Computed values

compound, space group, system, functional, remark, result
monoclinic Ca2VN3(0 0 1) surface, #15, "N-terminated, with Ca beneath, from the bulk band edges", HSE06, -, VBM depth below vacuum 5.10 eV
antiperovskite Mn3RhN, Pm-3m, "(111) surface, ending in half a plane of N over Mn3Rh", r2SCAN, -, displacement of surface nitrogen atoms away from the middle of the slab -0.16 Å
hexagonal MoRu3, #187, "V_Mo (q = 0), Mo-rich", r2SCAN, -, unrelaxed defect formation energy 2.42 eV; net moment change 0.0 μB
4H-silicon carbide, -, Sc_Si-Sc_Si, r2SCAN, at or just beyond a band edge in HSE06, (+/0) level relative to the valence band maximum -0.24 eV
rhombohedral KGdS2(10-11) surface, #166, "terminated by a half layer of K, with S beneath, from the bulk band edges", HSE06, -, electron affinity χ 1.88 eV
tetragonal BaSr2AlO4F(1 1 2) surface, #140, "terminated by a half layer of Ba2Sr2O2, with 2 O beneath", r2SCAN, -, displacement of surface oxygen atoms away from the middle of the slab -0.17 Å; displacement of surface strontium atoms away from the middle of the slab -0.18 Å; displacement of surface barium atoms away from the middle of the slab -0.26 Å
monoclinic In2GeS4(1 0 0) surface, #12, "terminated by a half layer of Ge, with S beneath", r2SCAN, -, displacement of surface germanium atoms away from the middle of the slab -0.37 Å
orthorhombic BiAlO4(0 1 0) surface, #65, "O-terminated, with BiAlO2 beneath, from the bulk band edges", r2SCAN, -, electron affinity χ 7.63 eV
pyrochlore bismuth iridate(1 0 0) surface, -, "terminated by a half layer of Bi2Ir2, with O beneath", r2SCAN, -, work function Φ 4.75 eV
kyanite (Al2SiO5), -, "(0 1 0)-oriented surface, Al2O4-terminated, with AlSi2O4 beneath, from the bulk band edges", HSE06, -, electron affinity χ 0.59 eV
tetragonal Cu2InGaTe4(1 0 1) surface, #121, "Te-terminated, with Cu beneath", r²SCAN+rVV10, -, work function Φ 5.45 eV
monoclinic ordered Mg0.75Zn0.25O, #8, V_Zn, r²SCAN with HSE06 band edges, -, unpaired-electron count n_unp at a net charge of -1 1; unpaired-electron count n_unp at a net charge of -2 0.00
tetragonal magnesium niobate(1 0 0) surface, #136, "terminated by 3 O, with MgNb2 beneath, from the bulk band edges", r2SCAN, -, electron affinity χ 5.35 eV
rhombohedral Sr3BiO6(11-20) surface, #148, "terminated by O (out of SrO), with O, 2 Sr, O, O, Sr, O, SrO and 2 O beneath and, on the other side, O-terminated, with Sr, O, Sr (out of SrO) and 2 O beneath", r2SCAN, -, "mean E_surf 0.66 J m-2; average of the principal surface stresses (mean of both faces, tension positive) 0.1 N/m"
MgCd2ZnTe4, I-4, Li on Mg's site, r²SCAN+rVV10 with HSE06 band edges, -, acceptor ionization energy (0/-) 0.10 eV; (0/-) level's depth below the conduction band minimum 2.04 eV
Cu7Al, Fm-3m, "(110) surface, ending in 4 Cu over Cu3Al and, on the other side, ending in Cu3Al over 4 Cu", r2SCAN, -, "mean E_surf 1.79 J m-2; average of the principal surface stresses (mean of both faces, tension positive) 1.6 N/m"
orthorhombic SrSn2Se3(1 0 1) surface, #71, "SnSe-terminated, with SrSe beneath", r²SCAN+rVV10, -, surface energy γ 0.42 J m-2
bridgmanite (magnesium metasilicate), #62, "(0 0 1)-oriented surface, terminated by 2 O, with O beneath, from the bulk band edges", r2SCAN, -, VBM depth below vacuum 7.50 eV
Cu2GaAlTe4, I-4, "Te vacancy, in the growth that favours it most", r²SCAN+rVV10 with HSE06 band edges, further charges may be stable, charge-state -4 formation energy (EF at the VB maximum) 8.11 eV
Ba3MgSb2O9, P63/mmc, "Ba vacancy, site 4f at 1/3 2/3 0.09", r²SCAN with HSE06 band edges, -, emission FWHM at 300 K for electron capture in charge state -1 0.67 eV
monoclinic strontium aluminate(0 0 1) surface, #5, "O-terminated, with Sr beneath, from the bulk band edges", r2SCAN, -, electron affinity χ 1.14 eV
rhombohedral Sb, R-3m, "(01-12) surface, ending in Sb over Sb", r²SCAN+rVV10, -, displacement of surface antimony atoms away from the middle of the slab -0.28 Å
cubic ordered ZnTe0.25Se0.75, #215, "Al_Zn, in the growth that favours it most", r²SCAN+rVV10 with HSE06 band edges, -, charge-state +1 formation energy (EF at the VB maximum) -1.18 eV; charge-state 0 formation energy (EF at the VB maximum) 0.93 eV; charge-state -1 formation energy (EF at the VB maximum) 3.52 eV
cubic Laves phase HfW2(1 0 0) surface, -, "terminated by a half layer of W, with Hf beneath", r2SCAN, -, mean of the two principal surface stresses (tension positive) 3.0 N/m
rhombohedral NiS2O6, #146, -, HSE06, -, calculated energy band gap of an isolated layer 5.11 eV
ZrCo2Si2, I4/mmm, "(103) surface, ending in Co over Si", r2SCAN, -, displacement of surface cobalt atoms away from the middle of the slab -0.24 Å
tetragonal PZT 50/50, #99, "V_O, site 4d at 0.26 0.26 0.35", r²SCAN with HSE06 band edges, further charges may be stable, zero-phonon line for hole capture in charge state +1 2.92 eV; Franck–Condon shift for hole capture at charge +1 0.78 eV; mean phonon energy of the q → q + 1 hole-capture transition with q = +1 81 meV; classical barrier for nonradiative hole capture in charge state +1 1.45 eV; peak emission energy Eem for hole capture at charge +1 (if radiative) 2.14 eV; emission FWHM at 300 K for hole capture in charge state +1 0.62 eV
monoclinic GaAl2P3, #9, P_Ga, HSE06, -, (2+/+) level relative to the valence band maximum 1.26 eV; (2+/+) level's depth below the conduction band minimum 1.03 eV; (+/0) level relative to the valence band maximum 1.35 eV; donor ionization energy (+/0) 0.94 eV
monoclinic Ba3B6O11F2, #4, -, r2SCAN, -, calculated VBM–CBM gap 5.94 eV
C15 TiCo2, Fd-3m, dilute Mn solute, r2SCAN, it replaces Ti; with a chemical potential of -0.82 eV for the replaced atom, ΔH_sol (elemental solute reference) -0.85 eV
monoclinic aluminum selenide(0 1 0) surface, #9, "AlSe3-terminated, with Al beneath, from the bulk band edges", r2SCAN, -, VBM depth below vacuum 6.51 eV
Ge2SbS3, P21/m, "(10-1) surface, ending in S over 2 S", r²SCAN+rVV10, -, work function Φ 5.28 eV